Calculated properties

When SrZnSi [P63/mmc, #194] is calculated with HSE06 hybrid DFT, the net magnetic moment is 0.0 μB per atom.
When PbBi2MgTe5 [P3m1, #156] is calculated with r2SCAN meta-GGA, the net magnetic moment is 0.0 μB per atom.
When CsGa2I7 [C2] is calculated with r2SCAN+rVV10, the net magnetic moment is 0.0 μB per atom.
When KPbSnH [P3m1, #156] is calculated with r2SCAN+rVV10, the net magnetic moment is 0.0 μB per atom.
When TiTaH4 [Pmmn, #59] is calculated with r2SCAN meta-GGA, the net magnetic moment is 0.0 μB per atom.
We ran r2SCAN meta-GGA on AlTiTaO6 [P312, #149] and found that its net magnetic moment is 0.0 μB per atom.
When RbZn2Sb2 [I4/mmm, #139] is calculated with r2SCAN meta-GGA, the net magnetic moment is 0.0 μB per atom.
When LiMgIr2 [Fm-3m, #225] is calculated with DFT (PBE), the net magnetic moment is 0.0 μB per atom.